First-principles data

Q: What does ωB97M-V/SMD//B3LYP-D4 give for the third transition state in the aqueous cleavage of the Ti-O bond of Ti(OSiH3)2(OH)-OSiH3 (a cluster model of a silicate of Ti) by HF2⁻ (3 further explicit waters, etchant at 1 mol/L, a path on which the metal first binds the new group; at this point: H transfer)?
A: The Wiberg bond index (WBI) for the Ti-O bond to the departing group is 0.41, the partial charge on the central Ti from IAO population analysis is 1.53 e and the IAO-derived partial atomic charge on the O being displaced is -0.94 e.